First-principles data

We ran r2SCAN on HSE06 geometries on B on C's site next to S on C's site in C (Fd-3m) (charge 0, spin 1/2, about Cs symmetry, nucleus: C with 4 C at 1.53 to 1.56 Å, 2.98 Å from the atom with the most spin, mean of 2 alike) (remark: in a test radical the isotropic part was over 25% off the all-electron value) and found that its isotropic HFCC for ¹³C is 30.3 MHz and its ¹³C anisotropic hyperfine parameter b (A∥ = a + 2b) is 0.83 MHz.

We ran r2SCAN on HSE06 geometries on a V_B-C_B pair in cubic boron nitride (F-43m) (charge +1, spin 3/2, about Cs symmetry, nucleus: C with 4 N at 1.45 to 1.52 Å, part of the defect, 4.08 Å from the atom with the most spin) (remark: in a test radical the isotropic part was over 25% off the all-electron value) and found that its isotropic HFCC for ¹³C is -5.69 MHz and its ¹³C anisotropic hyperfine parameter b (A∥ = a + 2b) is 0.61 MHz.

When a Ca_Hf-C_O pair in monoclinic hafnium dioxide (P21/c) (charge -1, spin 1/2, on the O site with 3 Hf at a mean 2.08 Å, about C1 symmetry, nucleus: C with 1 O at 1.47 Å and 2 Hf at 2.14 to 2.22 Å, part of the defect and with the most spin) is calculated with DD-PBE0 on HSE06 geometries, the isotropic HFCC for ¹³C is 78.9 MHz, the ¹³C anisotropic hyperfine parameter b (A∥ = a + 2b) is 63.9 MHz and the Voronoi spin population of the atom is 0.714 electrons.

When a H_i-C_Si pair in 3C-carborundum (3C polytype, charge 0, spin 1/2, about C3v symmetry, nucleus: C with 3 C at 1.57 Å and 1 H at 1.65 Å, part of the defect and with the most spin) is calculated with DD-PBE0 on HSE06 geometries, the isotropic HFCC for ¹³C is 71.3 MHz, the ¹³C anisotropic hyperfine parameter b (A∥ = a + 2b) is 47.4 MHz and the Voronoi spin population of the atom is 0.405 electrons.

When a Zn_Al-C_N pair in wurtzite aluminium nitride (P63mc) (charge -1, spin 1/2, about C3v symmetry, nucleus: C with 3 Al at 1.91 Å and 1 Zn at 2.12 Å, part of the defect and with the most spin) is calculated with DD-PBE0 on HSE06 geometries, the isotropic HFCC for ¹³C is 22.6 MHz, the ¹³C anisotropic hyperfine parameter b (A∥ = a + 2b) is 52.2 MHz and the Voronoi spin population of the atom is 0.595 electrons.

We ran HSE06 hybrid DFT on C on Si's site next to Ti on Si's site in β-Si3N4 (P63/m) (charge -1, spin 1/2, about Cs symmetry, nucleus: C with 3 N at 1.34 to 1.41 Å, part of the defect, 2.92 Å from the atom with the most spin) and found that its isotropic HFCC for ¹³C is 23.1 MHz, its ¹³C anisotropic hyperfine parameter b (A∥ = a + 2b) is 1.65 MHz, its Voronoi spin population of the atom is 0.008 electrons, its s-projected spin magnetization within the atom's PAW sphere is 0.003 electrons and its l = 1 component of the spin population in the atom's PAW sphere is 0.005 electrons.